Simulation summary

[r²SCAN] PaNi₂ (Fd3̄m): pressure derivative of the highest zone-centre vibrational frequency = 3.74 cm⁻¹ per GPa, Grüneisen parameter γ of the highest Γ-point mode = 2.18, pressure coefficient of the highest-frequency Raman mode = 1.36 cm⁻¹ per GPa, min. mode Gruneisen parameter at Γ (wavenumbers over 50 cm⁻¹) = 1.90, bulk modulus K under hydrostatic loading = 173 GPa, highest zone-centre vibrational wavenumber excluding the longitudinal-optical (LO) shift = 296 cm⁻¹
[r²SCAN] LiZr₃N₄ (Pm3̄m): pressure derivative of the highest zone-centre vibrational frequency = 3.14 cm⁻¹ per GPa, Grüneisen parameter γ of the highest Γ-point mode = 1.35, min. mode Gruneisen parameter at Γ (wavenumbers over 50 cm⁻¹) = 1.10, bulk modulus K under hydrostatic loading = 240 GPa, highest zone-centre vibrational wavenumber excluding the longitudinal-optical (LO) shift = 556 cm⁻¹
[r²SCAN] BaSn(BO3)2 (R-3): pressure derivative of the highest zone-centre vibrational frequency = 6.79 cm⁻¹ per GPa, Grüneisen parameter γ of the highest Γ-point mode = 0.54, pressure coefficient of the highest-frequency Raman-active mode = 6.99 cm⁻¹ per GPa, min. mode Gruneisen parameter at Γ (wavenumbers over 50 cm⁻¹) = -2.12, bulk modulus K under hydrostatic loading = 98 GPa, highest zone-centre vibrational wavenumber excluding the longitudinal-optical (LO) shift = 1240 cm⁻¹
[r²SCAN] NaMgF3 (Cmcm): pressure derivative of the highest zone-centre vibrational frequency = 6.41 cm⁻¹ per GPa, Grüneisen parameter γ of the highest Γ-point mode = 0.90, pressure coefficient of the highest-frequency Raman-active mode = 7.46 cm⁻¹ per GPa, min. mode Gruneisen parameter at Γ (wavenumbers over 50 cm⁻¹) = 0.36, bulk modulus K under hydrostatic loading = 70 GPa, highest zone-centre vibrational wavenumber excluding the longitudinal-optical (LO) shift = 503 cm⁻¹
[r²SCAN] La3Te4 (I-43d): pressure derivative of the highest zone-centre vibrational frequency = 3.76 cm⁻¹ per GPa, Grüneisen parameter γ of the highest Γ-point mode = 1.59, pressure coefficient of the highest-frequency Raman mode = 3.76 cm⁻¹ per GPa, min. mode Gruneisen parameter at Γ (wavenumbers over 50 cm⁻¹) = 0.72, bulk modulus K under hydrostatic loading = 53 GPa, highest zone-centre vibrational wavenumber excluding the longitudinal-optical (LO) shift = 124 cm⁻¹